Calculated properties

At the rev-vdW-DF2 level, the reaction Ru(dmbd)* + O* → Ru(CH3C(CH)C(CH2)CH3)* + OH* on Ru(10-15) (dmbd: 2,3-dimethylbutadiene) (remark: this method missed its lab check) shows an E_a relative to separately adsorbed reactants of 1.53 eV. At the optB88-vdW//rev-vdW-DF2 level, the reaction CH₃CCHC(CH₂)O* + O* → CH₂CCHC(CH₂)O* + OH* on the Mo(110) surface (remark: the same calculation in rev-vdW-DF2 missed its lab check) shows an E_a relative to separately adsorbed reactants of 1.56 eV.